Q: What does r2SCAN+rVV10 give for the reaction Ca* + Ga(CH3)3(g) → [1 Ga in Ca's place, with 1 CH3 adsorbed]* + Ca(CH3)2(g) at a top Ca atom (originally bonded to 5 O) on bare CaO(100) (1.37 nm² cell) (remark: not checked against measurements)?
A: The ΔE of the conversion reaction is 4.22 eV.

Task: estimate the r2SCAN+rVV10 result for the reaction Zr* + 2 B(CH3)3(g) → [2 B in Zr's place, with 2 CH3 adsorbed]* + Zr(CH3)4(g) at a top Zr atom (originally bonded to 6 O) on unmodified (-111) face of monoclinic-phase ZrO2 (1.33 nm² supercell) (remark: not checked against measurements).
Answer: ΔE of the conversion reaction 3.59 eV

Task: estimate the rev-vdW-DF2//r2SCAN+rVV10 result for the reaction Si* + 2 GaCl3(g) → [2 Ga in Si's place, with 2 Cl adsorbed]* + SiCl4(g) at a top Si atom (originally bonded to 4 O) on amorphous SiO2 bearing 1.4 free OH groups per nm² (1.45 nm² supercell) (remark: not checked against measurements; a state may be metastable; another Si also takes a fifth neighbour, which the equation doesn't show; one patch of a glass that a learned potential made; the site is in a strained three-membered ring; the surface is metastable, as it has a lower form).
Answer: ΔE of the conversion reaction -0.01 eV

Q: What does rev-vdW-DF2//r2SCAN+rVV10 give for the reaction Al* + SnCl4(g) → [1 Sn in Al's place, with 1 Cl adsorbed]* + AlCl3(g) at a top Al atom (originally bonded to 3 O) on α-Al2O3 (0001), clean surface (1.37 nm² supercell) (remark: not checked against measurements)?
A: The ΔE of the conversion reaction is 0.68 eV.